AlB3N4 (P-43m) by HSE06@PBE → theoretical smallest direct gap 4.989 eV